Compound & System & Method & Remark & Result \\
\hline
dissociation step *CCHCHCHCCHCHC → *CHCHCHC + *CCHCHC on O/Rh(111) with 6.0 O atoms per nm² already on the surface & slab area 1.01 × 10⁻¹⁴ cm² per cell & rev-vdW-DF2 & this method missed its lab check on clean surfaces' barriers; the layer rearranges into a higher form than its reference, and a lower one may exist & Ea of the reverse step, with the products adsorbed apart as the reference 0.75 eV; ETS(covered) − ETS(clean), both relative to the gas phase 1.49 eV \\
the reaction Mo(N(CH3)2)* → Mo* + N(CH3)2* on Mo(110) precovered with 10.7 O per nm² & 1.12 nm² cell & rev-vdW-DF2 & this method missed its lab check on clean surfaces' barriers; the layer has a lower arrangement that the search missed; the barrier may be too high, as the path starts above the reactants' lowest state; the layer rearranges into a higher form than its reference, and a lower one may exist & Ea of the reverse step, with the products adsorbed apart as the reference 1.19 eV; ETS(covered) − ETS(clean), both relative to the gas phase 1.30 eV \\
elementary step C2H2_ad → 2 CH_ad on Ir(111) with a B precoverage of 23.3 × 10¹⁴ atoms/cm² & slab area 1.03 × 10⁻¹⁴ cm² per cell & RPBE//rev-vdW-DF2 & the surface itself rearranges; the layer rearranges into a lower form than its reference; the saddle has no imaginary mode on a rigid slab; the layer rearranges into a higher form than its reference, and a lower one may exist; the search may have missed a lower arrangement of the layer & Ea of the reverse step, with the products adsorbed apart as the reference 2.36 eV \\
reaction Al(CH3)3* → Al(CH3)2* + CH3* on Al-terminated θ-CuAl2(001) precovered with 15.7 Al per nm² & slab area 1.46 × 10⁻¹⁴ cm² per cell & RPBE//rev-vdW-DF2 & the surface itself rearranges; the top lies below the separated reactants or products & Ea of the reverse step, with the products adsorbed apart as the reference 0.51 eV; transition-state energy relative to the gas-phase reactant -0.14 eV; ETS(covered) − ETS(clean), both relative to the gas phase -0.23 eV \\
reaction H2O* + O* → 2 OH* on Ru(0001) precovered with 11.8 O per nm² & slab area 1.02 × 10⁻¹⁴ cm² per cell & r2SCAN+rVV10//rev-vdW-DF2 & the same calculation in rev-vdW-DF2 missed its lab check on clean surfaces' barriers & Ea of the reverse step, with the products adsorbed apart as the reference 0.45 eV; ETS(covered) − ETS(clean), both relative to the gas phase 1.18 eV \\